Calculated properties

At the PET-OMat-S (machine-learned potential) level, AlAsNi2 [Pmc2_1] (-3% biaxial strain in the (010) plane, other dimensions held) shows a total energy per atom referenced to zero strain of 26.78 meV/atom and a ⟨σ∥⟩ (tension positive) of -11.40 GPa.

According to MACE-MPA-0 (machine-learned potential), InSn3 [Fm-3m] (+1.6% uniaxial strain along [111], other dimensions held) has a total energy per atom referenced to zero strain of 1.275 meV/atom and a stress along the uniaxial loading direction (positive for tension) of 0.906 GPa.

According to GGA-PBEsol, O5TaV [P2/m] (+2% biaxial strain in the (001) plane) has a total energy per atom referenced to zero strain of 1.732 meV/atom and a ⟨σ∥⟩ (tension positive) of 1.114 GPa.

According to Stillinger-Weber (force field), ordered Cd0.75Zn0.25Se [Cm] (+2% biaxial strain in the (010) plane) has a total energy per atom referenced to zero strain of 7.309 meV/atom and a ⟨σ∥⟩ (tension positive) of 2.183 GPa.

At the SevenNet-0 (machine-learned potential) level, Li2NbO6Ta [C2] (+1.5% biaxial strain in the (001) plane, other dimensions held) shows a total energy per atom referenced to zero strain of 3.782 meV/atom and a ⟨σ∥⟩ (tension positive) of 3.173 GPa.

According to r²SCAN, Cd2HgTe3 [P3m1] (+1.5% shear strain between [1-100] and [11-20]) has a total energy per atom referenced to zero strain of 0.417 meV/atom and a shearing stress of 0.242 GPa.

At the PET-OMat-S (machine-learned potential) level, GeSi6Sn5 [Cm] (+2.25% shear strain between [010] and [001]) shows a total energy per atom referenced to zero strain of 1.042 meV/atom and a shearing stress of 0.522 GPa.

At the PET-OMat-S (machine-learned potential) level, GeNi3Pt3Si2 [I-4m2] (+1.5% biaxial strain in the (001) plane) shows a total energy per atom referenced to zero strain of 3.090 meV/atom and a ⟨σ∥⟩ (tension positive) of 2.136 GPa.

According to SevenNet-l3i5 (machine-learned potential), ordered Ta0.5Nb0.5Cr2 [F-43m] (+1% biaxial strain in the (001) plane) has a total energy per atom referenced to zero strain of 1.882 meV/atom and a ⟨σ∥⟩ (tension positive) of 2.142 GPa.

According to GGA-PBE, AgBr4Cu3 [P-43m] (+1% biaxial strain in the (001) plane) has a total energy per atom referenced to zero strain of 0.400 meV/atom and a ⟨σ∥⟩ (tension positive) of 0.257 GPa.

According to PET-OMat-S+D3(BJ) (machine-learned potential), ordered Cd0.5Zn0.5S [Ima2] (-4.5% biaxial strain in the (100) plane, other dimensions held) has a total energy per atom referenced to zero strain of 46.08 meV/atom and a ⟨σ∥⟩ (tension positive) of -7.990 GPa.

At the r²SCAN level, InPS4 [I-4] (+0.75% biaxial strain in the (100) plane) shows a total energy per atom referenced to zero strain of 0.417 meV/atom and a ⟨σ∥⟩ (tension positive) of 0.353 GPa.

According to GGA-PBEsol, GaTe2Tl [I4/mcm] (-4.5% uniaxial strain along [001]) has a total energy per atom referenced to zero strain of 11.85 meV/atom and a stress along the uniaxial loading direction (positive for tension) of -2.824 GPa.

According to GGA-PBEsol, ordered Ga0.5Al0.5N [P3m1] (-1% uniaxial strain along [11-20]) has a total energy per atom referenced to zero strain of 1.076 meV/atom and a stress along the uniaxial loading direction (positive for tension) of -3.103 GPa.

At the rigid-ion Morse (force field) level, MgZn2O3 [Cm] (-1.2% biaxial strain in the (100) plane) shows a total energy per atom referenced to zero strain of 1.901 meV/atom and a ⟨σ∥⟩ (tension positive) of -2.143 GPa.

According to PET-OMat-S (machine-learned potential), beta-NOTa [P2_1/c] (+1.6% biaxial strain in the (010) plane, other dimensions held) has a total energy per atom referenced to zero strain of 10.03 meV/atom and a ⟨σ∥⟩ (tension positive) of 8.919 GPa.